As incorporated on the Si sublattice (As_Si) in La2AlSi [Pmc21, orthorhombic] (1-in-8 replacement) was studied in PBEsol, where its DOS within ~0.4 eV of EF equals 0.905 states/eV per atom.